Calculated properties

According to PBEsol0+SOC, CsSbSTe in R3m, No. 160 has a calculated minimum direct energy gap of 2.410 eV. At the DD-PBE0 level, Li4CuAsBrCl in Imm2, No. 44 shows a calculated minimum direct energy gap of 2.615 eV. At the HSE06 level, rock-salt MgSe in Fm-3m (+1.8% shear strain between [110] and [001]) shows a calculated minimum direct energy gap of 3.508 eV, a total energy per atom referenced to zero strain of 0.951 meV per atom and a tangential stress of 0.842 GPa. Experiment gives unstrained MgSe (zincblende, F-43m) a band gap of 4.0 eV. At the r²SCAN+D3(BJ)-ATM level, Cu2InAlS4 in I-42m (-1.5% uniaxial strain along [001]) shows a calculated minimum direct energy gap of 0.920 eV. At the HSE06 level, rhombohedral Ca3SiO5 in R3m, No. 160 shows a calculated minimum direct energy gap of 4.827 eV. At the LDA level, Li2BaTe2 in I4/mmm, No. 139 shows a calculated minimum direct energy gap of 1.212 eV. At the HSE06 level, YAgSe2 in C2/m (+0.5% biaxial strain in the (010) plane) shows a calculated minimum direct energy gap of 2.650 eV. At the HSE06 level, ordered Ge0.2Si0.8C in Imm2, No. 44 (constrained to the SnSi4C5 lattice) shows a calculated minimum direct energy gap of 2.240 eV. According to r²SCAN0+SOC, Al7As3Sb4 in R3m, No. 160 has a calculated minimum direct energy gap of 1.784 eV. According to LDA+U, ordered Cd0.125Zn0.875O in P3m1, No. 156 has a calculated minimum direct energy gap of 0.469 eV. According to HSE06, monoclinic BaCO3 in P21/m, No. 11 has a calculated minimum direct energy gap of 6.419 eV. According to HSE06+D3(BJ), CaBiSbF8 in Cm, No. 8 has a calculated minimum direct energy gap of 6.212 eV. According to GW (G0W0@HSE06), BeZn2Te3 in P3m1, No. 156 (at 1 GPa) has a calculated minimum direct energy gap of 3.307 eV. According to HSE06+D3, MgSiS3 in R-3 has a calculated minimum direct energy gap of 2.916 eV. According to WC, LiTlCl2 in Cmcm, No. 63 ((010) in-plane biaxial strain of +3%) has a calculated minimum direct energy gap of 3.753 eV. According to r²SCAN50, Mg2ScNbO6 in R3, No. 146 has a calculated minimum direct energy gap of 9.033 eV. According to HSE06, GaAlB2As4 in Amm2, No. 38 has a calculated minimum direct energy gap of 1.316 eV. According to r2SCAN, Na2O in P42/mnm has a calculated minimum direct energy gap of 1.565 eV. At the B1WC level, ZnGaAlS2O2 in C2, No. 5 ((001) in-plane biaxial strain of -2%) shows a calculated minimum direct energy gap of 2.800 eV, a total energy per atom referenced to zero strain of 7.825 meV per atom and a half-trace of the in-plane stress tensor (compression negative) of -3.800 GPa. According to M06-2X, NaBiSSe in R3m, No. 160 has a calculated minimum direct energy gap of 4.550 eV. According to SCAN, Li2Ga2S3Se in C2, No. 5 ([001]–[010] shear strain: +4.5%) has a calculated minimum direct energy gap of 3.265 eV. According to SOGGA11, Ba2MgS3 in Immm, No. 71 has a calculated minimum direct energy gap of 2.329 eV. According to HSE06, GaNbO4 in C2/m, No. 12 ((010) in-plane biaxial strain of +4.5%) has a calculated minimum direct energy gap of 5.653 eV, a total energy per atom referenced to zero strain of 39.36 meV per atom and a half-trace of the in-plane stress tensor (compression negative) of 9.624 GPa. According to LDA+SOC, NaLiTa2S4 in P-3m1, No. 164 has a calculated minimum direct energy gap of 1.544 eV.